Simulation summary

Q: What does MS1 give for Si$_2$CSn in Fmm2 (+1.2% (001) biaxial strain)?
A: The E(ε) − E(0) is 3.266 meV/atom and the average in-plane normal stress (+ tensile, − compressive) is 2.530 GPa.